| Crystal | Case | Functional | Remark | Out-of-plane polar cation-anion offset in cation plane 1 [Å] | Out-of-plane polar cation-anion offset in cation plane 2 [Å] | Out-of-plane polar cation-anion offset in cation plane 3 [Å] | Out-of-plane polar cation-anion offset in cation plane 4 [Å] | Out-of-plane polar cation-anion offset in cation plane 5 [Å] | Out-of-plane polar cation-anion offset in cation plane 6 [Å] |
|---|---|---|---|---|---|---|---|---|---|
| wurtzite Al0.67Sc0.33N(0001) thin-film capacitor with its top and bottom Pt(111) electrodes shorted together | 8 cation planes thick, ordered alloy with zigzag chains of the rarer cation, fcc Pt strained to fit the film, abrupt single-domain model, polarized from bottom to top, with one added H atom in the layer of cation plane 4 from the bottom, one per 55 Å², neutral cell, planes counted from the interface that the polarization points away from | r2SCAN+rVV10 | not checked against measurements | 0.38 | 0.45 | 0.44 | 0.54 | 0.55 | 0.55 |